Computed values

Ca4P2IBr [P2/m]; PBEsol+SOC; hole effective mass (harmonic mean over directions) 0.654 m_0; shear modulus (VRH average) 22.91 GPa; isotropic Young's modulus in the Voigt–Reuss–Hill (VRH) scheme 57.02 GPa; Hill-averaged Poisson ratio 0.244; polycrystalline longitudinal sound velocity 4.568 km/s
KLu<sub>2</sub>NbO<sub>6</sub> [R3]; BLYP (remark: doubtful); hole effective mass (harmonic mean over directions) 3.008 m_0
SrCa<sub>2</sub>PbTeSe<sub>3</sub> [Pm]; GLLB-SC (remark: doubtful); hole effective mass (harmonic mean over directions) 1.228 m_0
In<sub>4</sub>AlSb<sub>5</sub> [I-4]; AK13; hole effective mass (harmonic mean over directions) 0.114 m_0